Calculated properties

According to HSE06 hybrid DFT, CuInSn (110) [F-43m] (17.8 Å thin film) (remark: doubtful: it includes the strain energy of another functional's geometry) has a surface energy per unit area of 0.58 J/m^2.
At the PET-OMat-S (machine-learned potential) level, Ag_Cu in L12 AuCu3 (1/24 substitution) shows a substitutional energy of 0.30 eV.